First-principles data

PBE0-D3(BJ)//ωB97X-D3(BJ) run on the gas-phase dissociative ionization e⁻ + Hthd → (CH3)2CC(OH)CHC(O)C(CH3)3 + CH3⁺ + 2 e⁻, parent molecule: 2,2,6,6-tetramethyl-3,5-heptanedione (enol) finished: 0 K thermochemical threshold energy = 12.96 eV
r2SCAN-D4//ωB97X-D3(BJ) run on gas-phase dissociative electron attachment e⁻ + SnEtCl3 → SnEtCl2 + Cl⁻ (remark: not checked against measurements) finished: 0 K thermochemical threshold energy = 0.08 eV
ωB97M-V//ωB97X-D3(BJ) run on gas-phase dissociative electron attachment e⁻ + SnH2(OMe2) → SnH(OMe2) + H⁻ (remark: not checked against measurements) finished: 0 K thermochemical threshold energy = 2.00 eV
B2GP-PLYP-D3(BJ)//ωB97X-D3(BJ) run on the gas-phase dissociative ionization e⁻ + SeCl4 → SeCl3⁺ + Cl + 2 e⁻ (remark: not checked against measurements) finished: 0 K thermochemical threshold energy = 9.90 eV